DFT results

- orthorhombic YGeBi (space group Cmcm, No. 63): SevenNet-0 (machine-learned potential) (remark: without LO-TO splitting) top optical phonon 136 cm⁻¹
- rhombohedral Zn2SiO4 (space group R-3, No. 148): r2SCAN meta-GGA lattice constant a 13.94 Å, lattice constant c 9.288 Å [observed: a = 13.96, c = 9.34 Å (willemite)]
- (100) tetragonal LaIr2GaGe surface (space group P4/nmm, No. 129), film 10.5 angstroms in thickness: r²SCAN+D3(BJ) work function 3.77 eV
- cubic AuAgSb (space group F-43m, No. 216): PET-MAD-S 1.6 (machine-learned potential) shear modulus (Hill average) 8.52 GPa, Young's modulus (Hill average) 24.69 GPa, elastic constant C11 85.72 GPa, elastic constant C12 79.36 GPa, elastic constant C44 16.06 GPa, Poisson's ratio (Hill average) 0.450
- (010) alpha-OsP4 surface, film 18.7 angstroms in thickness: r²SCAN+SOC ionization potential 5.54 eV
- (0001) hexagonal Mn3Sn surface (space group P6_3/mmc, No. 194), film 8.5 angstroms in thickness: DFT (PBEsol) net moment 1.60 μB per atom
- (10-10) hexagonal Ti3Nb3Ge2Si surface (space group P-62m, No. 189), film 11.8 angstroms in thickness: HSE06 hybrid DFT (remark: doubtful: it includes the strain energy of another functional's geometry) surface energy 2.41 J/m²
- TiTaW14 (space group Cmmm), neutral W vacancy (site 3 of 6), 32-atom cell: r2SCAN meta-GGA mean outward shift of the defect site's first shell of neighbours -0.045 Å, largest shift of a host atom 0.066 Å
- AgLiCdSiSe4 (space group I-4): r2SCAN meta-GGA hole mass (harmonic mean over directions) 0.945 m_e, median energy of the optical transitions 5.596 eV
- orthorhombic CsNa2P (space group Pmmn, No. 59), neutral Na self-interstitial, 32-atom supercell, referenced to the pure elements: PET-MAD-S 1.6 (machine-learned potential) defect formation energy 0.65 eV
- trigonal Ba3AsPO2Se6 (space group P3m1, No. 156): HSE06 hybrid DFT volume 28.8 Å³ per atom
- La3Se2S (space group P-3m1), O substituting for S, 1 in 4: DFT (PBEsol) substitution energy -0.57 eV
- rhombohedral Al4PAsSb2 (space group R3m, No. 160), neutral vacancy on the Al sublattice (next to 1 P and 3 Sb), 32-atom supercell, referenced to the pure elements: r²SCAN+rVV10 (remark: doubtful) defect formation energy 2.57 eV
- trigonal Ba3As2S8 (space group P-3m1, No. 164): DFT (PBEsol) elastic constant C33 101.6 GPa, elastic constant C44 14.71 GPa, highest zone-centre vibration of the computed cell 451.2 cm⁻¹, median energy of the optical transitions 5.557 eV, Poisson's ratio (Hill average) 0.297, longitudinal speed of sound in a polycrystal 3.861 km/s
- (0001) trigonal CdSb2 surface (space group P-3m1, No. 164), film 11.0 angstroms in thickness: DFT (PBEsol) surface energy 0.92 J/m²
- (001) monoclinic MnSbTe surface (space group P2_1/c, No. 14), film 5.9 angstroms in thickness: PBEsol+DMFT largest lasting moment of a d shell in the paramagnet 3.203 μB, largest instantaneous moment of a d shell 3.420 μB